Simulation summary

[DFT (PBEsol)] Sc₄C (Cmce): DOS within ~0.2 eV of EF = 1.625 states/eV per atom
[LDA (VWN)] HfAuGa (P-62m): DOS within ~0.2 eV of EF = 0.606 states/eV per atom